Q: What does GGA-PBEsol give for InPt3Sb [P-6m2] (at the lattice parameters of Ni3InSb)?
A: The calculated band gap Eg is 0.00 eV.